Computed values

1. TiNb3 in Fm-3m, (110) surface, 18.4 Å film: r2SCAN+SOC (remark: doubtful) density of states within about 0.2 eV of the Fermi energy 1.628 states/eV per atom
2. C2La2O, (010)-oriented slab, about 9 Å thick (on the ordered crystal's own axes): DFT-r2SCAN density of states within about 0.2 eV of the Fermi energy 0.229 states/eV per atom
3. tetragonal PtS4Y5 in I4/mmm: DFT-HSE06 density of states within about 0.2 eV of the Fermi energy 0.399 states/eV per atom
4. tetragonal Ir3MgNb2 in P4/mmm, (110) surface, 8.2 Å film: HSE03 (remark: doubtful) density of states within about 0.2 eV of the Fermi energy 0.491 states/eV per atom
5. monoclinic NOSc2 in C2/c, (001) surface, 4.4 Å film: DFT-r2SCAN density of states within about 0.2 eV of the Fermi energy 0.521 states/eV per atom
6. rhombohedral Ag3Mg2Sc2 in R-3m, (10-11) surface, 8.1 Å film: DFT-r2SCAN density of states within about 0.2 eV of the Fermi energy 0.680 states/eV per atom
7. orthorhombic CNTa2 in Cmc2_1: mBEEF density of states within about 0.2 eV of the Fermi energy 0.494 states/eV per atom
8. rhombohedral CoRu4 in R-3m, (0001) surface, 10.6 Å film: DFT-PBEsol density of states within about 0.2 eV of the Fermi energy 1.426 states/eV per atom, spin polarization near EF 1.06 %
9. rhombohedral ordered InP0.25As0.75 in R-3m, (10-10) surface, 3.4 Å film: DFT-HSE06 (remark: doubtful) density of states within about 0.2 eV of the Fermi energy 0.318 states/eV per atom
10. trigonal CoFeNi2 in P-3m1, (11-20) surface, 3.7 Å film: EV93 density of states within about 0.2 eV of the Fermi energy 1.310 states/eV per atom, spin polarization near EF -76.62 %, largest atomic spin magnetic moment 2.976 μ_B
11. SnTi2, (10-10)-oriented slab, about 8 Å thick: WC density of states within about 0.2 eV of the Fermi energy 1.202 states/eV per atom
12. rhombohedral In4IrRh2 in R-3m: optB88-vdW density of states within about 0.2 eV of the Fermi energy 0.514 states/eV per atom
13. AuCa2Pd, (110)-oriented slab, about 10 Å thick, with Mg for the outermost Ca: DFT-r2SCAN (remark: doubtful) density of states within about 0.2 eV of the Fermi energy 0.388 states/eV per atom
14. tetragonal GeLaPd2Sb in P4/nmm: DFT-r2SCAN density of states within about 0.2 eV of the Fermi energy 0.392 states/eV per atom
15. hexagonal AsOsZr in P-62m: DFT-PBEsol density of states within about 0.2 eV of the Fermi energy 0.616 states/eV per atom
16. tetragonal Ag2ScY3 in P4/mmm: mBEEF density of states within about 0.2 eV of the Fermi energy 0.988 states/eV per atom